Simulation summary

a parallel bilayer of GaSe-type InTe in AbbA BccB stacking, sites lettered from the bottom, anions in capitals; rev-vdW-DF2 (remark: not checked against measurements); calculated VBM–CBM gap 0.91 eV
Zn and Sn co-doped wurtzite GaN (25% and 25% of cation sites, respectively), zero stress, single Ga₂₄Zn₁₂Sn₁₂N₄₈ SQS, lowest-energy unconstrained switching path found, 48 f.u. reversed; HSE06 on r²SCAN+rVV10 geometries; calculated VBM–CBM gap (at the transition state) 1.24 eV
bilayer of GaSe-type GaInSe2 (Se-In-Ga-Se from the bottom) on ZrSe2 in AbC BaaB stacking, sites labeled bottom to top, uppercase for anions and lowercase for cations, strained to the same lattice parameter; r²SCAN+rVV10 (remark: not checked against measurements); calculated VBM–CBM gap 0.94 eV
calcium and tantalum co-doped ZrO₂, antipolar orthorhombic phase (Pbca), at 6.25% and 12.5% of cation sites, respectively, cell and ions relaxed to zero stress, single Zr₂₆Ta₄Ca₂O₆₄ SQS cell; HSE06 on r²SCAN+rVV10 geometries (remark: not checked against measurements); calculated VBM–CBM gap (counting any defect levels) 4.78 eV
layered hexagonal ZnO co-doped with 8.33 cat% Na and 8.33 cat% In, held flat, cell and ions relaxed to zero stress, single Zn₄₀Na₄In₄O₄₈ SQS cell; r²SCAN+rVV10 (remark: the same calculation in HSE06 missed its lab check); calculated VBM–CBM gap (counting any defect levels) 1.03 eV
BeO with 25% cation-site Mg doping in the layered-hexagonal (h-BN-type) phase, layers held planar, cell and ions relaxed to zero stress, single Be₃₆Mg₁₂O₄₈ SQS cell; HSE06 on r²SCAN+rVV10 geometries (remark: this method missed its lab check); calculated VBM–CBM gap (counting any defect levels) 6.51 eV
Al,Cl-codoped t-ZrO₂ (P42/nmc) with 6.25% Al on the cation sublattice and 3.12% Cl on the anion sublattice, cell and ions relaxed to zero stress, single Zr₃₀Al₂O₆₂Cl₂ SQS cell; HSE06 on r²SCAN+rVV10 geometries (remark: not checked against measurements); calculated VBM–CBM gap (counting any defect levels) 5.51 eV
polar orthorhombic (Pca21) Hf0.5Zr0.5O2 with Lu on 6.25% of the cation sites and compensating vacancies on 1.56% of the O sites, (001) film at 0% biaxial strain, one quasi-random Hf15Zr15Lu2O63 cell, lowest unconstrained path found for polarization reversal in 32 formula units; HSE06 on r²SCAN+rVV10 geometries; calculated VBM–CBM gap (at the transition state) 5.25 eV
P21/c monoclinic phase of HfO₂ with Ba dopants on 3.12% of cation sites and Mo co-dopants on 3.12%, cell and ions relaxed to zero stress, single Hf₃₀BaMoO₆₄ SQS cell; HSE06 on r²SCAN+rVV10 geometries (remark: not checked against measurements); calculated VBM–CBM gap (counting any defect levels) 2.53 eV
6-layer stack of BN in Ab Bc Ca Ab Ca Bc stacking, stacking order: bottom → top, anions: uppercase; rev-vdW-DF2 (remark: not checked against measurements); calculated VBM–CBM gap 3.95 eV
(Y, Mo) co-doped rutile TiO₂ with 2 Y and 1 Mo on Ti sites in 16 formula units, most stable of the configurations tested, unstressed, P1 space group; HSE06 on r²SCAN+rVV10 geometries (remark: not checked against measurements; the rutile cell is partly reconstructed; the rutile cell can't hold a distortion that may lower it); calculated VBM–CBM gap 3.08 eV
antipolar orthorhombic (Pbca) Hf0.5Zr0.5O2 with Al on 9.38% of the cation sites and V on 9.38% of the cation sites, stress-free, one quasi-random Hf13Zr13Al3V3O64 cell; HSE06 on r²SCAN+rVV10 geometries (remark: not checked against measurements); calculated VBM–CBM gap (counting any defect levels) 3.16 eV
perovskite SrZrO3 with 1 Mg for Zr and 2 La for Sr in 8 formula units, lowest arrangement found, stress-free, space group P1; DD-PBE0 on r²SCAN+rVV10 geometries (remark: not checked against measurements); calculated VBM–CBM gap 5.71 eV
wurtzite ZnO with titanium substituted on 4.17% of cation sites and a compensating cation-vacancy concentration of 4.17% of cation sites, cell and ions relaxed to zero stress, single Zn₄₄Ti₂O₄₈ SQS cell; HSE06 on r²SCAN+rVV10 geometries (remark: this method missed its lab check); calculated VBM–CBM gap (counting any defect levels) 2.53 eV
layered hexagonal AlN co-doped with 4.17 cat% Be and 4.17 cat% Ti, held flat, cell and ions relaxed to zero stress, single Al₄₄Be₂Ti₂N₄₈ SQS cell; HSE06 on r²SCAN+rVV10 geometries (remark: this method missed its lab check); calculated VBM–CBM gap (counting any defect levels) 3.08 eV
WSe₂, 6 layers, stacking AbA BcB AbA BcB CaC BcB, stacking order: bottom → top, anions: uppercase; HSE06 on r²SCAN+rVV10 geometries (remark: not checked against measurements); calculated VBM–CBM gap 1.60 eV